Calculated properties

Na2PtS2 (Cmc2_1, No. 36) / HSE06+D3 / calculated least direct gap: 2.86 eV / calculated band gap with spin-orbit coupling: 2.32 eV / density: 5.44 g/cm³ / energy above competing phases: -30 meV/atom
MgCdZn2Te4 (I-42m), (102) surface / r²SCAN+rVV10 / surface energy: 0.42 J/m2
CdZn7O8 (P3m1, No. 156) / HSE06 / energy of formation: -1.46 eV/atom
Sr2ZnOsO6 (P2_1/c, No. 14) / r²SCAN / density: 7.08 g/cm³ / energy above competing phases: -3 meV/atom / cohesive energy: 5.18 eV/atom / states at Fermi level: 0.43 per eV per atom
Cd2SnO4 (Pbam) / an optimally tuned hybrid (PBE-based) / tuned share of exact exchange at short range: 20.9 % / spread of the Wannier function that it's tuned on: 1.99 Å²
Fe7Ni2 (P-3m1, No. 164), (12-33) facet / r²SCAN / work function: 4.19 eV
zinc-blende HgSe (F-43m), wavelength: 633, thickness: 10 / PBEsol (remark: only rough, in a semimetal) / ratio of the second-greatest to the greatest of the three principal plasma energies: 1
RbPrTe4 (P4/nbm) / G₀W₀@r²SCAN (remark: 4f levels left out) / calculated least direct gap by G0W0, before the exciton: 2.00 eV
α-Cu3V2O8 (P-1, No. 2) / HSE06 (remark: without scattering by spins) / lattice thermal conductivity along a at 300 K by the Boltzmann equation in HSE06: 8.17 W/(m K) / lattice thermal conductivity along b at 300 K by the Boltzmann equation in HSE06: 3.59 W/(m K) / lattice thermal conductivity along c at 300 K by the Boltzmann equation in HSE06: 6.71 W/(m K) / mean lattice thermal conductivity with one isotope of each element at 300 K by the Boltzmann equation in HSE06: 6.60 W/(m K) / lattice thermal conductivity in its best direction at 300 K by the Boltzmann equation in HSE06: 11.06 W/(m K)
Cu3AsSe3S (Cm, No. 8) / Boltzmann equation in r²SCAN / share of the lattice thermal conductivity that is tunnelling between modes at 300 K by the Boltzmann equation in r2SCAN: 2.90 % / mean width of the phonons, as a share of their frequency, at 300 K by the Boltzmann equation in r2SCAN: 3.32 %
Mg2HgSe3 (Imm2) / G0W0 with spin-orbit coupling / calculated band gap: 2.54 eV
In3VO6 (R-3, No. 148) / r²SCAN / volume: 12.4 Å³/atom
SrRh2O4 (Pnma, No. 62) / r²SCAN / bulk modulus: 191 GPa
Hg2ZnS3 (Cmc2_1, No. 36) / perturbation theory (r²SCAN) / electronic permittivity, as AMSET was given it: 7.7
WAl4 (Cmmm, No. 65) / PBEsol / net moment: 0.00 μB/atom
SrCu2O2 (I4_1/amd, No. 141), compare: mixture / PBEsol against the same mixture relaxed again / energy in PBEsol above the mixture of its competing phases: 25 meV per atom
Ti3Ni4Zn (R-3m), (11-20) surface / r²SCAN / work function: 4.19 eV
BiScTe3 (R3m, No. 160) / optB88-vdW / density: 6.46 g/cm³ / energy above competing phases: 23 meV/atom
Ba5Ga6O14 (Cmc2_1, No. 36) / DD-RSH-CAM with spin-orbit coupling / calculated excess of the least direct gap over the band gap by DD-RSH-CAM: 0.09 eV
MgCdSi2P4 (I-4) / r²SCAN / static permittivity: 11.0
V2NH (P-3m1, No. 164) / r²SCAN / calculated band gap: 0.00 eV
Hf6C5 (C2/m) / r²SCAN / bulk modulus: 209 GPa
CuInSeS (I2_12_12_1, No. 24), gap: HSE06, wavelength: 1310, thickness: 500 / r²SCAN with independent particles and HSE06's gap / spread of the onset of absorption between polarisations: 0.07 eV / absorption coefficient at 1310 nm: 0.00 per μm / limiting solar efficiency of a film 500 nm thick: 31.2 % / electronic permittivity by independent particles: 7.92
Cu2Ta4O11 (C2/c, No. 15) / AMSET without the carriers' screening of phonons (r²SCAN's bands fitted to HSE06's, with spin-orbit coupling) / mobility of holes at 900 K by AMSET: 1 cm²/(V s) / peak power factor with holes at 900 K by AMSET: 1.2 μW/(cm K²) / Seebeck coefficient with 10¹⁹ holes per cm³ at 900 K by AMSET: 459 μV/K / peak figure of merit with holes at 900 K for an assumed lattice: 0.10 / mobility of holes at 900 K by AMSET along the second-best axis: 1 cm²/(V s) / rate at which polar phonons scatter holes in the pure crystal at 900 K: 926.9 per ps